Computed values

Compound	Space group	System	Functional	Remark	Result
Co5Pd2Ni	No. 160	-	PET-OMat-S (machine-learned potential)	-	heat of formation 0.07 eV/atom
CsTiO6I(11-20)	No. 149	7.8 Å thick film	HISS+SOC	-	theoretical bandgap 4.68 eV
UFeAs2	No. 129	-	TM	-	electronic DOS in a window of about ±0.2 eV centered on the Fermi energy 0.928 states/eV per atom; spin polarization P close to the Fermi level 35.47 %; largest atomic spin magnetic moment 1.197 μ_B
germanium(IV) nitride	-	slab model of the (0001) surface, t ≈ 8 Å, outermost N atoms replaced with P	GGA-PBEsol	-	electron affinity (EA) 4.79 eV
Fr2BiF6(10-11)	No. 164	7.6 Å thick film	r2SCAN-L	doubtful: the average over energy may be far from the value at the Fermi level itself, and can even change the other way	electronic DOS in a window of about ±0.2 eV centered on the Fermi energy 0.576 states/eV per atom
ordered TiMoS2.5Se1.5	No. 156	neutral S vacancy (site 4 of 5), 36-atom simulation cell	HSE06+D3(BJ)	-	electronic DOS in a window of about ±0.4 eV centered on the Fermi energy 0.154 states/eV per atom
NbIr5	No. 10	-	PBEsol+DMFT	-	theoretical bandgap 0.00 eV
LiFeN(100)	No. 31	4.3 Å thick film	DFT-LDA	doubtful	electron affinity (EA) 3.45 eV